DFT results

formula  case  theory  remark  result
the reaction Ru(CH2C(CH)CH2)(cymene)* → Ru(cymene)* + CH2C(CH)CH2* on Ru(0001)  cymene: p-cymene  optB88-vdW//rev-vdW-DF2  this method puts whole depositions too far uphill  reaction energy (each species adsorbed separately) 0.13 eV
bond scission of adsorbed SiF3CH3 that gives CH3* and SiF3* on the Si-terminated (111) surface of CoSi2  -  rev-vdW-DF2  not checked against measurements  reaction energy (each species adsorbed separately) -0.48 eV
α-cristobalite SiO2(101) with 4.9 single silanols per nm²  reaction O-Hf(NEtMe)3* + H2Se → O-Hf(NEtMe)2(SeH)* + HNEtMe (co-reactant's ligand exchange; following O-H* + Hf(NEtMe)4 → O-Hf(NEtMe)3* + HNEtMe; the grafted Hf is bonded to one O and one OH of the surface), 1.63 nm² cell  r2SCAN+rVV10  not checked against measurements; other bonds change too  reaction energy (from the separated reactants to the separated products) -1.18 eV; reaction energy (from the separated reactants to the adsorbed products, before desorption) -0.64 eV
decomposition of adsorbed CHCHC to adsorbed CHC and adsorbed CH on the Rh(211) surface  -  r2SCAN+rVV10//rev-vdW-DF2  not checked against measurements; the slab's lower magnetic state isn't used  reaction energy (each species adsorbed separately) -0.51 eV